Calculated properties

Calculations on a substitutional tin impurity at the aluminum site (SnAl) in α-Al$_{2}$O$_{3}$ (#167) (N↑ − N↓ equivalent to 1 μB at q = 0 and 0 μB at q = -1) with r2SCAN (remark: one charge is never the lowest (negative U); such barriers missed their lab check, and real ones can be far lower) yield a classical capture barrier from the configuration-coordinate curves (electron capture at charge 0) of 0.09 eV, a Marcus capture barrier (electron capture at charge 0) of 0.08 eV and a Marcus capture barrier (hole capture at charge -1) of 2.07 eV. With B3LYP-D4/C-PCM with no outer waters, we obtain for the [Cr(NH$_{2}$OH)$_{2}$(H$_{2}$O)$_{4}$]3+ cation in aqueous media (octahedral, quartet, ligand bound by 2 O on N, protonated at amine N ×2; ligand, in any protonation state: hydroxylamine) a O-H bond length of the most positive H of 0.974 Å, a zero-point energy of 499.8 kJ/mol and a coordination number of Cr of 6. Calculations on the reaction H2* → 2 H* on Ru(0001) precovered with 1.9 hfac per nm² (1.59 nm² cell, hfac: hexafluoroacetylacetonate) with optB88-vdW//rev-vdW-DF2 (remark: the same calculation in rev-vdW-DF2 missed its lab check on clean surfaces' barriers; the clean surface's value is doubtful; the clean surface's cell may differ in width) yield an energy of the transition state less that on the clean surface, both relative to the gas of 0.00 eV. Calculations on an O atom (in C5MoO5; bonded to C, and to Ni of the surface; one of 2 alike) of reacted Mo(CO)6 (split into C5MoO5 (on Ni) and CO (on Ni)) on bare Ni(111) (coverage 1.20 per nm²) with RPBE ΔSCF on r2SCAN+rVV10 geometries (remark: its lab check passed, but had no case like this; other products may be lower) yield a core-level O 1s binding energy (from the Fermi level, calibrated to one measured line) of 530.93 eV. Calculations on the band of the Zn-O stretch of O bonded to Ga, In and Zn (mixed with the In-O stretch of O bonded to Ga, In and Zn; skeletal bend at Ga bonded to five O; one mode per cell) at the reacting site after the step O-H* + ZnEt2 → O-ZnEt* + C2H6 on InGaZnO$_{4}$ (amorphous, surface OH: 6.9 nm⁻²) (A$_{cell}$ = 1.2 nm²) with PBEsol (remark: not checked against measurements; one small patch, and a learned potential made the glass; the product may have lower forms) yield an infrared intensity (per cell, field normal to the surface) of 77 km/mol. With DD-PBE0, we obtain for H_i defect in amorphous In-Si-Zn oxide, cation ratio In:Si:Zn = 3:1:2 (145-atom supercell, sample 5, E$_{F}$ at the CBM, referenced to ½H$_{2}$) (remark: a learned potential made the glass; not checked against measurements; includes a lasting rearrangement of the glass) a formation energy at the most stable site (charge -1, as a hydroxyl beside two trapped electrons) of -0.83 eV. With r2SCAN, we obtain for a freestanding 0.29-nm-thick (110)-oriented thin film of Ta$_{2}$Si (#140) ([1$\bar{1}$$\bar{1}$] transport at 300 K, 3 atomic layers, two Ta-terminated surfaces with an as-cut outer Ta–Si interlayer distance of 0.75 Å) (remark: not checked against measurements; the relaxation wasn't fully converged; magnetic here, unlike the bulk, perhaps spuriously; functionals differ widely on its moments) a ballistic conductance per width of 3.50 G₀/nm, a ballistic conductance per cross-sectional area of 0.931 ×10¹⁵ S/m², a ratio to the bulk's ballistic conductance per area of 2.04, a ratio to the bulk's conductivity (at the same constant relaxation time) of 2.42 and a share of the ballistic conductance in the majority spin channel of 30 %. With rev-vdW-DF2, we obtain for Ir(CO)$_{3}$ on Ir(100) a net Bader charge on the adsorbate of -0.23 e, a work function change on adsorption (one adsorbate per 1.19 nm²) of 0.24 eV and a highest harmonic wavenumber of the adsorbate of 2024 cm-1. With r2SCAN+rVV10, we obtain for the reaction Si-CH3 + HBr → Si-Br + CH4 of one molecule with one Si-CH3 bond in porous organosilicate glass (SiCOH) with two methyl groups to three Si (modelled as Si27C18O45H54) (at one 1.84 Å bond picked as typical, with the attacked Si bonded to 3 O and 1 C, and the leaving C to 3 H and 1 Si at angles of 110°, 110° and 112° to the bond) (remark: not checked against measurements; the glass is a bond-switching model) an energy of the molecule beside the bond before it reacts (relative to the free gas and the empty glass) of -0.33 eV. Calculations on a random distribution of Ti on the Al sublattice of NiAl (#221) (Al-site fraction 12%, overall site fraction 6.1/100) with r2SCAN on PBEsol geometries yield a density of states at the Fermi level of 0.41 states/(eV atom). Calculations on a regular Si-Si bond with added H and F near the interface of SiO2 on Si(001) (model 3) (1.6 Å into the Si from interface 1) with HISS (remark: one site in one model; shallow levels aren't counted; its depth differs with its charge) yield a stable charge across the gap of Si of 0.00 e. With HSE06, we obtain for a substitutional germanium impurity at the phosphorus site (GeP) in zinc-blende InP (charge 0, spin 1/2, about C1 symmetry, nucleus: P with 4 In at 2.55 to 2.57 Å, 4.25 Å from the atom with the most spin) (remark: sensitive to the k-mesh; the isotropic part lacks core polarization) a principal ³¹P hyperfine value (smallest in size) of -2.10 MHz, a principal ³¹P hyperfine value (middle in size) of -4.43 MHz and a principal ³¹P hyperfine value (largest in size) of 50.0 MHz. With r2SCAN with HSE06 band edges, we obtain for a substitutional rhodium impurity at the zirconium site (RhZr) in HfZrO$_{4}$ (#65) (under the most favourable growth conditions for the dopant, Δμ_Rh = -0.32 eV and Δμ_Zr = -8.68 eV relative to the elemental phases) (remark: an unsure finite-size correction; the host itself is unstable; the chemical potentials are unsure; not checked against measurements) a formation energy with Fermi level at valence band top (charge -5) of 20.70 eV. Calculations on AlI$_{2}$(ads) → AlI(ads) + I(ads) on Al-terminated Ni$_{2}$Al$_{3}$(10$\bar{1}$1) with optB88-vdW//rev-vdW-DF2 (remark: this method puts whole depositions too far uphill) yield a reaction energy (each species adsorbed separately) of -0.52 eV. Calculations on P21/c HfO$_{2}$ with 6.25% of the cations replaced by La, charge-balanced by O vacancies at 1.56% site concentration (in-plane lattice fixed to the polar phase's (111) plane at +2% biaxial strain, most stable orientation of this phase, one Hf$_{30}$La$_{2}$O$_{63}$ special quasirandom structure) with HSE06 on r2SCAN+rVV10 geometries (remark: not checked against measurements) yield a highest filled level relative to the polar Pca21 film's (aligned at the anions) of -0.06 eV and a lowest empty level relative to the polar Pca21 film's (aligned at the anions) of 0.01 eV. With PBEsol, we obtain for Mg and Ta co-doped wurtzite AlN (25% and 12.5% of cation sites, respectively) ((0001) film under -3% biaxial strain, one quasirandom Al$_{30}$Mg$_{12}$Ta$_{6}$N$_{48}$ supercell, lowest of the unconstrained polarization-reversal paths found, 48 f.u. reversed) (remark: not checked against measurements) a switching barrier of 72.5 meV per formula unit.